Computed values

When a sheet of MgV2Cl6 (C2/m) (1 layer) is calculated with SCAN+rVV10 (remark: not the ground state), the ionization potential (IP) is 5.4 eV. We ran TM on the K₂MgGeSe₄ (100) surface (I4̄2m, no. 121) (11.9 Å thick layer) and found that its ionization potential (IP) is 5.8 eV. When the Ta₂VO₆ (010) surface (C2/m, no. 12) (5.6 Å thick layer) is calculated with DFT-PBEsol, the ionization potential (IP) is 2.8 eV. We ran DFT-PBEsol on Te substituting for Br (next to 3 Pb) in a sheet of CaPb2Br6 (1 in 18) (remark: doubtful) and found that its ionization potential (IP) is 6.4 eV. We ran vdW-DF on the AlGeO₃ (101̄0) surface (P3̄1m, no. 162) (16.8 Å thick layer) and found that its ionization potential (IP) is 6.7 eV. We ran DFT-r2SCAN on the AgCdInSe₃ (010) surface (Cm, no. 8) (8.5 Å thick layer) and found that its ionization potential (IP) is 5.8 eV. When the Rb₂KAt₃ (112̄0) surface (P3̄m1, no. 164) (10.4 Å thick layer) is calculated with DFT-HSE06, the ionization potential (IP) is 5.7 eV. When a Hg atom occupying an Au lattice site in a sheet of SnAu₂F₈ (sublattice concentration 1/6) is calculated with DFT-PBEsol, the ionization potential (IP) is 8.2 eV.